First-principles data

Ta5W2 [R-3m, No. 166]
functional: the Boltzmann equation for a metal (on r2SCAN's electron-phonon coupling, with PBEsol's spin-orbit correction)
electron mean free path at 300 K: 5.4 nm
resistivity due to electron-phonon scattering at 300 K: 15.98 μΩ·cm
r2SCAN square-wire resistivity ρ (w = 8 nm, T = 300 K, any SOC correction included): 22.8 μΩ·cm
electron transport relaxation time τtr at 300 K (Drude model, r2SCAN, incl. any SOC correction): 8.1 fs
ρ_max/ρ_min over directions (r2SCAN, SOC-corrected where applicable): 1.26
electrical resistivity due to phonon scattering at 300 K in the direction of highest conductivity (r²SCAN plus any spin-orbit coupling correction): 14.87 μΩ·cm

CaAg10Al2 [Fmmm, No. 69]
functional: phonons alone in r2SCAN, at 300 K
electron mean free path at 300 K: 14.8 nm
phonon contribution to the electrical resistivity at 300 K at the r2SCAN level, with any spin-orbit coupling (SOC) correction included: 10.61 μΩ·cm

Ni3C [R-3c, No. 167]
functional: phonons alone in r2SCAN, at 300 K
electron mean free path at 300 K: 4.3 nm
resistivity due to electron-phonon scattering at 300 K: 28.14 μΩ·cm

SrAu3Ga4 [P4/mmm]
functional: the Boltzmann equation for a metal (on r2SCAN's electron-phonon coupling, with PBEsol's spin-orbit correction)
electron mean free path at 300 K: 6.78 nm
phonon contribution to the electrical resistivity at 300 K at the r2SCAN level, with any spin-orbit coupling (SOC) correction included: 21.15 μΩ·cm
r2SCAN square-wire resistivity ρ (w = 8 nm, T = 300 K, any SOC correction included): 27.4 μΩ·cm
electron transport relaxation time τtr at 300 K (Drude model, r2SCAN, incl. any SOC correction): 7.2 fs
ρ_max/ρ_min over directions (r2SCAN, SOC-corrected where applicable): 2.60
electrical resistivity due to phonon scattering at 300 K in the direction of highest conductivity (r²SCAN plus any spin-orbit coupling correction): 16.81 μΩ·cm

TiNb2C3 [P-3m1, No. 164]
functional: phonons alone in PBEsol, at 300 K
electron mean free path at 300 K: 5.3 nm

WC-type VN [P-6m2]
functional: phonons alone in PBEsol, at 300 K
electron mean free path at 300 K: 31.5 nm

SrGe2 [P-3m1]
functional: phonons alone in PBEsol, at 300 K
electron mean free path at 300 K: 16.9 nm

ScTi4N5 [I4/m]
functional: phonons alone in PBEsol, at 300 K
electron mean free path at 300 K: 4.6 nm

NiZn3 [I4/mmm, No. 139]
functional: phonons alone in PBEsol, at 300 K
electron mean free path at 300 K: 12.8 nm

Ti2SnSi3 [Pmmn, No. 59]
functional: phonons alone in PBEsol, at 300 K
electron mean free path at 300 K: 10.3 nm

SmCo2Ge2 [I4/mmm]
functional: phonons alone in PBEsol, at 300 K
electron mean free path at 300 K: 8.7 nm

BaAg4Al6 [P-6m2, No. 187]
functional: phonons alone in PBEsol, at 300 K
electron mean free path at 300 K: 12.8 nm

Ni7Zn2Ga3 [Fmmm, No. 69]
functional: phonons alone in PBEsol, at 300 K
electron mean free path at 300 K: 14.1 nm

Ho2Cu4GaSi3 [P4mm]
functional: phonons alone in PBEsol, at 300 K
electron mean free path at 300 K: 14.9 nm

Sc4Ir7Ge6 [Im-3m, No. 229]
functional: phonons alone in PBEsol, at 300 K
electron mean free path at 300 K: 4.8 nm

Hf6NiSb2 [P-62m, No. 189]
functional: the Boltzmann equation for a metal (on r2SCAN's electron-phonon coupling, with PBEsol's spin-orbit correction)
electron mean free path at 300 K: 4.2 nm
resistivity due to electron-phonon scattering at 300 K: 46.20 μΩ·cm
r2SCAN square-wire resistivity ρ (w = 8 nm, T = 300 K, any SOC correction included): 20.3 μΩ·cm
electron transport relaxation time τtr at 300 K (Drude model, r2SCAN, incl. any SOC correction): 9.9 fs
ρ_max/ρ_min over directions (r2SCAN, SOC-corrected where applicable): 13.29
electrical resistivity due to phonon scattering at 300 K in the direction of highest conductivity (r²SCAN plus any spin-orbit coupling correction): 17.72 μΩ·cm

Sc5PS4 [Immm, No. 71]
functional: phonons alone in PBEsol, at 300 K
electron mean free path at 300 K: 4.9 nm

antiperovskite La3InO [Pm-3m]
functional: phonons alone in PBEsol, at 300 K
electron mean free path at 300 K: 8.2 nm

Ti6Sn2P [P-62m, No. 189]
functional: the Boltzmann equation for a metal (on r2SCAN's electron-phonon coupling, with PBEsol's spin-orbit correction)
electron mean free path at 300 K: 4.0 nm
resistivity due to electron-phonon scattering at 300 K: 64.04 μΩ·cm
r2SCAN square-wire resistivity ρ (w = 8 nm, T = 300 K, any SOC correction included): 35.9 μΩ·cm
electron transport relaxation time τtr at 300 K (Drude model, r2SCAN, incl. any SOC correction): 13.5 fs
ρ_max/ρ_min over directions (r2SCAN, SOC-corrected where applicable): 4.88
electrical resistivity due to phonon scattering at 300 K in the direction of highest conductivity (r²SCAN plus any spin-orbit coupling correction): 30.09 μΩ·cm

TbZrPt6 [P4/mmm, No. 123]
functional: phonons alone in PBEsol, at 300 K
electron mean free path at 300 K: 27.4 nm

AuCdSb [F-43m, No. 216]
functional: the Boltzmann equation for a metal (on r2SCAN's electron-phonon coupling, with PBEsol's spin-orbit correction)
electron mean free path at 300 K: 9.0 nm
phonon contribution to the electrical resistivity at 300 K at the r2SCAN level, with any spin-orbit coupling (SOC) correction included: 25.49 μΩ·cm
r2SCAN square-wire resistivity ρ (w = 8 nm, T = 300 K, any SOC correction included): 46.4 μΩ·cm
electron transport relaxation time τtr at 300 K (Drude model, r2SCAN, incl. any SOC correction): 10.0 fs
ρ_max/ρ_min over directions (r2SCAN, SOC-corrected where applicable): 1.00
electrical resistivity due to phonon scattering at 300 K in the direction of highest conductivity (r²SCAN plus any spin-orbit coupling correction): 25.49 μΩ·cm

ThCoGe2 [Cmcm, No. 63]
functional: the Boltzmann equation for a metal (on r2SCAN's electron-phonon coupling, with PBEsol's spin-orbit correction)
electron mean free path at 300 K: 5.8 nm
resistivity due to electron-phonon scattering at 300 K: 30.67 μΩ·cm
r2SCAN square-wire resistivity ρ (w = 8 nm, T = 300 K, any SOC correction included): 33.8 μΩ·cm
electron transport relaxation time τtr at 300 K (Drude model, r2SCAN, incl. any SOC correction): 10.7 fs
ρ_max/ρ_min over directions (r2SCAN, SOC-corrected where applicable): 3.60
electrical resistivity due to phonon scattering at 300 K in the direction of highest conductivity (r²SCAN plus any spin-orbit coupling correction): 20.90 μΩ·cm

LiBa2Cu [P63/mmc]
functional: phonons alone in PBEsol, at 300 K
electron mean free path at 300 K: 8.1 nm

Ca4Ni2RuC5 [C2, No. 5]
functional: phonons alone in PBEsol, at 300 K
electron mean free path at 300 K: 4.0 nm

VTc2Si [Fm-3m]
functional: phonons alone in PBEsol, at 300 K
electron mean free path at 300 K: 7.4 nm

Au3In [Pmmn, No. 59]
functional: phonons alone in PBEsol, at 300 K
electron mean free path at 300 K: 10.8 nm

La2Pd2In [P4/mbm, No. 127]
functional: phonons alone in PBEsol, at 300 K
electron mean free path at 300 K: 3.8 nm

ZrTiTe4 [P2/m, No. 10]
functional: phonons alone in PBEsol, at 300 K
electron mean free path at 300 K: 5.9 nm

Hf4C3O [Cmmm]
functional: the Boltzmann equation for a metal (on r2SCAN's electron-phonon coupling, with PBEsol's spin-orbit correction)
electron mean free path at 300 K: 9.8 nm
resistivity due to electron-phonon scattering at 300 K: 15.89 μΩ·cm
r2SCAN square-wire resistivity ρ (w = 8 nm, T = 300 K, any SOC correction included): 22.8 μΩ·cm
electron transport relaxation time τtr at 300 K (Drude model, r2SCAN, incl. any SOC correction): 11.4 fs
ρ_max/ρ_min over directions (r2SCAN, SOC-corrected where applicable): 1.32
electrical resistivity due to phonon scattering at 300 K in the direction of highest conductivity (r²SCAN plus any spin-orbit coupling correction): 14.24 μΩ·cm

LuPtAl [Pnma, No. 62]
functional: the Boltzmann equation for a metal (on r2SCAN's electron-phonon coupling, with PBEsol's spin-orbit correction)
electron mean free path at 300 K: 7.34 nm
phonon contribution to the electrical resistivity at 300 K at the r2SCAN level, with any spin-orbit coupling (SOC) correction included: 31.54 μΩ·cm
r2SCAN square-wire resistivity ρ (w = 8 nm, T = 300 K, any SOC correction included): 41.3 μΩ·cm
electron transport relaxation time τtr at 300 K (Drude model, r2SCAN, incl. any SOC correction): 12.6 fs
ρ_max/ρ_min over directions (r2SCAN, SOC-corrected where applicable): 2.42
electrical resistivity due to phonon scattering at 300 K in the direction of highest conductivity (r²SCAN plus any spin-orbit coupling correction): 25.16 μΩ·cm

GaZr3N2 [P63/mmc]
functional: phonons alone in PBEsol, at 300 K
electron mean free path at 300 K: 3.2 nm

L12 LaPd3 [Pm-3m, No. 221]
functional: phonons alone in PBEsol, at 300 K
electron mean free path at 300 K: 25.8 nm